Computed values

| Crystal | Space group | Case | Method | Density of states within about 0.4 eV of the Fermi level [states/eV per atom] |
|---|---|---|---|---|
| CaSb3 | C2/m | neutral Ca vacancy, 32-atom cell | r²SCAN | 0.263 |
| GaCu₂Au₆ | C2/m | neutral Au-on-Cu antisite defect (Au_{Cu}), 36-atom host supercell | HISS | 0.221 |